Simulation summary

| Crystal | Symmetry | Case | Method | Remark | Result |
|---|---|---|---|---|---|
| HfN | Fm-3m, No. 225 | one I atom captured by the N monovacancy | RPBE on rescaled r2SCAN geometries | not checked against measurements; the lowest interstitial has a host atom off its site, which may take a high barrier to reach; the small cell strains the interstitial, raising its energy; the small cell strains the trapped impurity, raising its energy | log10 of the vacancies per host atom needed to trap half of the I (100 °C) -70.1; log10 of the vacancies per host atom needed to trap half of the I (400 °C) -38.4; log10 of the vacancies per host atom needed to trap half of the I (800 °C) -23.7 |
| H-terminated GaN(000-1) apart from the reaction site | - | reaction C2H5* + H* → C2H6(g) (recombinative desorption) at two neighbouring top atoms (N-C2H5 and N-H), H-covered to 0.75 monolayer, 1.05 nm² periodic surface cell | RPBE//r2SCAN+rVV10 | r2SCAN+rVV10 missed its lab check on barriers; a spin crossing wasn't calculated; its electronic state is in doubt | activation barrier 3.51 eV; reverse barrier (from the adsorbed products) 0.33 eV |
| 4H-SiC | - | silicon–silicon defect pair (Si_C–Si_C), 4H, q = 0, sites: C (4 Si at 1.89 Å) and C (4 Si at 1.88–1.90 Å) | r2SCAN | such values missed their lab check; the frozen core may make Si's shifts 10 to 20% too large | initial-state Si 2p binding-energy shift from the perfect crystal (mean over 2 atoms 1.5 Å from the defect's centre, the lower in value of 2 sorts there) -2.70 eV; initial-state Si 2p binding-energy shift from the perfect crystal (one atom 1.5 Å from the defect's centre, the higher in value of 2 sorts there) -1.14 eV; initial-state Si 2p binding-energy shift from the perfect crystal (one atom 2.3 Å from the defect's centre) -0.44 eV; initial-state Si 2p binding-energy shift from the perfect crystal (mean over 2 atoms 2.6 Å from the defect's centre) -0.54 eV; initial-state Si 2p binding-energy shift from the perfect crystal (one atom 3.2 Å from the defect's centre) -0.56 eV; initial-state Si 2p binding-energy shift from the perfect crystal (one atom 3.3 Å from the defect's centre) -0.54 eV |
| (-111)-oriented monoclinic ZrO2 after surface hydroxylation (4.5 × 10¹⁴ OH/cm² in bridging sites) | - | surface Zr atom (bonded to 6 O, and to N of the adsorbate; 1.5 Å below the adsorbate-free surface's top heavy atom; one of 2 alike) beside intact adsorbed Sn(NMe2)4, adsorption density 0.75 nm⁻² | HSE06 ΔSCF on r2SCAN+rVV10 geometries | its lab check passed, but had no case like this; a bond of the surface opens; less sure, as electrons probably drifted into a level that the hole pulls down; less sure for a transition metal in a compound | core-level Zr 3d5/2 binding-energy shift (relative to the substrate's own line) -0.05 eV |
| parallel bilayer of GaSe-type AlSe on GaSe sliding from AbbA BccB to AbbA CaaC stacking | - | stacking listed bottom to top, anions in uppercase, layers strained to a common in-plane lattice constant | r2SCAN+rVV10 | not checked against measurements | sliding barrier (out of AbbA CaaC stacking) 12.84 meV per unit cell; sliding barrier per area (out of AbbA CaaC stacking) 1.057 meV/Å²; sliding barrier (out of AbbA BccB stacking) 12.78 meV per unit cell |
| O vacancy near the interface of SiO2 on Si0.5Ge0.5(001) strained to Si | - | 2.0 Å into the amorphous SiO2 from interface 1, total charge 0, reaction: Si-Si + HF → Si-F + H-Si | r2SCAN | one path at one site in one model; an end point may not be fully relaxed; the path dips below its end; the products have a lower arrangement; not checked against measurements | energy of the final state relative to the neutral site alone and HF in the gas -0.83 eV |
| free-standing Hf0.5Zr0.5O2 slab (parent phase: antipolar orthorhombic Pbca, orientation: (211), cation layers: 5) | - | indices defined for lattice constants 10.0, 5.2, 5.1 Å, hafnium and zirconium occupying alternate planes, double-sided adsorption with 3 HF per side in a 90 Å² cell | r2SCAN+rVV10 | not checked against measurements; sensitive to the arrangement of H | change from the bulk in the spacing between cation layers 1 and 2 (counted from the face with the higher vacuum level) 0.5 %; change from the bulk in the spacing between cation layers 2 and 3 (counted from the face with the higher vacuum level) 0.1 %; change from the bulk in the spacing between cation layers 3 and 4 (counted from the face with the higher vacuum level) 0.0 %; change from the bulk in the spacing between cation layers 4 and 5 (counted from the face with the higher vacuum level) 0.2 % |
| an O vacancy near the interface of HfO2 on In-terminated InP(001) | - | 0.3 Å into the amorphous HfO2 from interface 1, the upper cation-terminated (001) face of InP against HfO2, at a site bonded to 1 Hf + 2 In | HSE06 | one site in one model; this method missed its lab check | isotropic In-115 hyperfine coupling of the atom with the most spin (charge state +1) 3143.2 MHz |
| α-Al2O3 | R-3c | Ge on Al's site next to Mg on Al's site, charge -1, spin 1/2, about C3 symmetry, nucleus: O with 3 Al at 1.82 to 1.94 Å and 1 Ge at 2.04 Å, 2.04 Å from the atom with the most spin, mean of 3 alike | r2SCAN on HSE06 geometries | this charge is never the stable one | quadrupole coupling eQVzz/h of ¹⁷O 2.36 MHz; net spin on the atom (in its Voronoi cell) 0.121 electrons |
| chd* → cyclo[CH2CHCHCHCHCH]* + H* on Mo(110) with 3.6 N(CH3)2 nm⁻² preadsorbed | - | 1.12 nm² cell, chd: 1,3-cyclohexadiene | harmonic transition-state theory on r2SCAN+rVV10//rev-vdW-DF2 | the same calculation in rev-vdW-DF2 missed its lab check on clean surfaces' barriers; the layer rearranges into a higher form than its reference, and a lower one may exist; may be too fast, as any rise to the separated fragments isn't counted | log10 of the forward rate constant in s⁻¹ (200 °C) 11.7; log10 of the forward rate constant in s⁻¹ (300 °C) 12.0; log10 of the forward rate constant in s⁻¹ (400 °C) 12.2 |
| amorphous 1:3:6 indium-gallium-zinc oxide | - | O atom (bonded to 2 In and 2 Zn; 2.76 Å from the defect) at interstitial H (charge +1; as a hydroxyl; nearest metals Zn at 2.3 Å, Ga at 2.5 Å, Ga at 2.6 Å, Zn at 2.7 Å and Ga at 3.1 Å) | r2SCAN | such values missed their lab check; a learned potential made the glass | quadrupole coupling C_Q of ¹⁷O -2.72 MHz; field-gradient asymmetry η 0.72 |
| molybdenite (MoS2) | P6_3/mmc, No. 194 | carbon–rhenium defect pair (C_S–Re_Mo), 2H polytype, at the measured lattice, charge 0, Cs symmetry, local vibrational mode: the highest of 3 | HSE06 | - | harmonic wavenumber 606 cm-1 |